First-principles data

compound  space group  case  theory  remark  result
FeCoSeTe  Pmm2  sheet, 1 layer  rev-vdW-DF2  -  avg. NN distance r_NN 2.333 Å; out-of-plane distance between the outermost atoms 2.963 Å; a-axis length 3.710 Å; lattice constant b 3.720 Å
ZrAsBr  P3m1  two-dimensional structure, 2 ML  PBE+D3(BJ)  -  avg. NN distance r_NN 2.687 Å; out-of-plane distance between the outermost atoms 9.528 Å; mean spacing of neighbouring layers 6.243 Å
(100)-oriented Ni6Pt surface  C2/m  5.0 Å thick film  PBEsol  -  avg. NN distance r_NN 2.408 Å; film thickness t from the outermost nuclear positions 4.235 Å; shortest interatomic distance d_min 2.378 Å
ReSTe  P63mc  sheet, 1 layer  PBE+D3(BJ)  -  avg. NN distance r_NN 2.506 Å; out-of-plane distance between the outermost atoms 3.571 Å; a-axis length 3.201 Å
(100)-oriented rutile-type RhO2 surface  -  8.9 Å thick film  PBEsol  -  avg. NN distance r_NN 1.936 Å; film thickness t from the outermost nuclear positions 8.522 Å; shortest interatomic distance d_min 1.920 Å
ZnAsS  Pnma  (010) surface, 3.7 Å film  r2SCAN  -  avg. NN distance r_NN 2.292 Å; film thickness t from the outermost nuclear positions 2.062 Å; shortest interatomic distance d_min 2.261 Å
(001)-oriented rocksalt NbC surface  Fm-3m  11.2 Å thick film  PBE  -  avg. NN distance r_NN 2.182 Å; film thickness t from the outermost nuclear positions 9.051 Å; shortest interatomic distance d_min 2.098 Å
(010)-oriented Ta2O5 surface  Pmmn  13.0 Å thick film  PBEsol  doubtful: the cell's symmetry or starting geometry may have kept it from a lower structure  avg. NN distance r_NN 1.927 Å
BiSb3Se2Te4  Cm  sheet, 1 layer  PBE+D3(BJ)  -  avg. NN distance r_NN 2.975 Å; out-of-plane distance between the outermost atoms 7.150 Å; a-axis length 4.181 Å; lattice constant b 7.251 Å
rock-salt LuS  Fm-3m  (110) surface, 9.4 Å film  PBEsol  -  avg. NN distance r_NN 2.613 Å; film thickness t from the outermost nuclear positions 7.668 Å; shortest interatomic distance d_min 2.553 Å
WGeSi  Cmmm  (100) surface, 7.0 Å film  PBE  -  avg. NN distance r_NN 2.560 Å; film thickness t from the outermost nuclear positions 5.104 Å; shortest interatomic distance d_min 2.498 Å
(11-20)-oriented rhombohedral Bi surface  R-3m  13.6 Å thick film  PBEsol  -  avg. NN distance r_NN 3.038 Å; film thickness t from the outermost nuclear positions 11.12 Å; shortest interatomic distance d_min 3.036 Å